{"compound": "KCaBN2", "space_group": "I-4m2", "method": "PET-OMAD-S (machine-learned potential)", "remark": "without LO-TO splitting", "top zone-centre optical mode [cm^-1]": 1644}
{"compound": "LaBrClI", "space_group": "Pm", "system": "+2.25% shear strain between [100] and [010]", "method": "r2SCAN", "remark": "without LO-TO splitting", "top zone-centre optical mode [cm^-1]": 212}
{"compound": "SnSi3Ge6", "space_group": "Cm", "system": "+3.38% shear strain between [010] and [100]", "method": "GFN1-xTB (tight binding)", "remark": "without LO-TO splitting", "top zone-centre optical mode [cm^-1]": 349}
{"compound": "SrZnAsH", "space_group": "P3m1", "method": "LDA", "remark": "without LO-TO splitting", "top zone-centre optical mode [cm^-1]": 1223}